Compound & Space group & System & Theory & Mean electron effective mass [m_e] \\
\hline
In4AlP5 & R3m & +2.4% biaxial strain in the (10-10) plane, other dimensions held & DFT-PBE & 0.05 \\
Ga7P2As5 & R3m & - & DFT-PBE & 0.03 \\
Cd2HgZnS4 & P3m1 & +0.8% biaxial strain in the (0001) plane & TPSS & 0.11 \\
LaY2LuO6 & Cm & - & DFT-PBE & 1.24 \\